Computed values

Formula & Symmetry & System & Theory & Average nearest-neighbor distance [Å] & z_max − z_min of the slab's atomic positions [Å] & Shortest nearest-neighbor distance [Å] \\
\hline
(010) Ir2Si surface & Pnma & 8.0 Å thick film & DFT-r2SCAN & 2.403 & 6.024 & 2.360 \\